Computed values

r2SCAN gives Sc5CoIn2 (space group Pbam) an average QTAIM charge of Sc of 1.30 e, an average QTAIM charge of Co of -2.33 e and an average QTAIM charge of In of -2.09 e.
r2SCAN gives B6Cr9Fe (space group I4/m) an average QTAIM charge of Cr of 0.71 e, an average QTAIM charge of Fe of 0.18 e and an average QTAIM charge of B of -1.09 e.
r2SCAN gives AlPt2Zn (space group P4/mmm) an average QTAIM charge of Pt of -1.35 e, an average QTAIM charge of Zn of 0.61 e and an average QTAIM charge of Al of 2.10 e.
r2SCAN gives Be2La2O5 (space group C2/c) an average QTAIM charge of La of 2.14 e, an average QTAIM charge of Be of 1.75 e and an average QTAIM charge of O of -1.56 e.
r2SCAN+U gives CrUMoO6 (space group P-31c) an average QTAIM charge of Cr of 1.87 e, an average QTAIM charge of U of 2.98 e, an average QTAIM charge of Mo of 2.09 e and an average QTAIM charge of O of -1.16 e.
r2SCAN predicts that LiHf2Al9 (space group P4/mmm) has an average QTAIM charge of Li of 0.85 e, an average QTAIM charge of Hf of 0.69 e and an average QTAIM charge of Al of -0.25 e.
r2SCAN predicts that Sc3Ni2RuGa3 (space group P-62m) has an average QTAIM charge of Sc of 1.53 e, an average QTAIM charge of Ni of -1.19 e, an average QTAIM charge of Ru of -1.09 e and an average QTAIM charge of Ga of -0.37 e.
r2SCAN+rVV10 predicts that C8H8N2OS (space group P-1) has an average QTAIM charge of C of 0.31 e, an average QTAIM charge of H of 0.17 e, an average QTAIM charge of O of -1.17 e, an average QTAIM charge of N of -1.33 e and an average QTAIM charge of S of -0.07 e.
r2SCAN predicts that AlPd2SnSr (space group P4/nmm) has an average QTAIM charge of Sr of 1.41 e, an average QTAIM charge of Pd of -1.45 e, an average QTAIM charge of Al of 1.38 e and an average QTAIM charge of Sn of 0.12 e.
r2SCAN gives Al4NiPtY2 (space group Amm2) an average QTAIM charge of Y of 1.63 e, an average QTAIM charge of Ni of -3.02 e, an average QTAIM charge of Pt of -4.08 e and an average QTAIM charge of Al of 0.96 e.
r2SCAN+rVV10 predicts that Y3Se4 (space group I4/mmm) has an average QTAIM charge of Y of 1.86 e and an average QTAIM charge of Se of -1.40 e.
r2SCAN predicts that BaPdCuP2 (space group I-4m2) has an average QTAIM charge of Ba of 1.26 e, an average QTAIM charge of Pd of -0.24 e, an average QTAIM charge of Cu of 0.27 e and an average QTAIM charge of P of -0.64 e.